Computed values

| compound | symmetry | system | method | remark | Fermi-contact hyperfine coupling a for silicon-29 [MHz] | anisotropic ²⁹Si hyperfine constant b (A∥ = a + 2b) [MHz] |
|---|---|---|---|---|---|---|
| 4H-SiC | P6₃mc | interstitial Rh, 4H polytype, charge +1, spin 1, about C3v symmetry, nucleus: Si with 4 C at 1.88 to 1.89 Å, 3.78 Å from the atom with the most spin, mean of 3 alike | DD-PBE0 on HSE06 geometries | the ground state is unsure; the isotropic part lacks core polarization | -12.6 | -1.09 |